First-principles data

Q: What does ωB97M-V//r2SCAN+rVV10 give for gaseous AlFBr2 (remark: only r2SCAN+rVV10 has a lab check's verdict)?
A: The dimerisation energy (per dimer, negative if bound) is -1.95 eV.